Calculated properties

With DFT (PBEsol), we obtain for Pt₂CoHf(100) (space group I4/mmm) (3.9 Å thick) a density of states N(E) averaged over approximately E_F ± 0.2 eV of 0.896 states/eV per atom, a spin polarization around the Fermi energy of -30.65 % and a highest spin magnetic moment among all atomic sites of 1.383 Bohr magnetons.
Calculations on Cu₂Y₃ (space group Cmmm) with DFT (PBEsol) yield a density of states N(E) averaged over approximately E_F ± 0.2 eV of 1.021 states/eV per atom, an isotropic shear modulus μ (Hill approximation) of 21.32 GPa, a Young's modulus (Voigt–Reuss–Hill average) of 57.35 GPa, a ν_VRH of 0.345, a longitudinal wave velocity of the polycrystalline aggregate of 3.973 km s⁻¹ and an aggregate shear-wave velocity V_S of 1.934 km s⁻¹.
With r2SCAN+SOC, we obtain for SnAu₃Mg₂Sr₃(010) (space group Amm2) (20.2 Å thick) a density of states N(E) averaged over approximately E_F ± 0.2 eV of 0.569 states/eV per atom.
With HISS, we obtain for Ti3Cu2Al4 (space group C2/m) a density of states N(E) averaged over approximately E_F ± 0.2 eV of 0.349 states/eV per atom.
Calculations on manganese aluminum (MnAl) (space group Pm3̄m) with DFT (r2SCAN) yield a density of states N(E) averaged over approximately E_F ± 0.2 eV of 0.518 states/eV per atom, an average Fermi velocity of 5.394 10⁵ m/s, a spin polarization around the Fermi energy of -38.91 % and a highest spin magnetic moment among all atomic sites of 3.332 Bohr magnetons. When MnAl (τ, P4/mmm) is measured, the ordered moment is 1.94 μB (for Mn).
Calculations on CuAgSb (space group I4/mmm) with DFT-LDA yield a density of states N(E) averaged over approximately E_F ± 0.2 eV of 0.381 states/eV per atom.
Calculations on BiCu₂Ba₂S₅(010) (space group C2/m) (6.0 Å thick) with DFT (r2SCAN) yield a density of states N(E) averaged over approximately E_F ± 0.2 eV of 0.509 states/eV per atom.
With hybrid DFT (HSE06), we obtain for the (110) surface of ScZr4Co5 (space group P4/mmm) (8.9 Å film) a density of states N(E) averaged over approximately E_F ± 0.2 eV of 0.514 states/eV per atom, a spin polarization around the Fermi energy of -0.22 % and a highest spin magnetic moment among all atomic sites of 1.730 Bohr magnetons.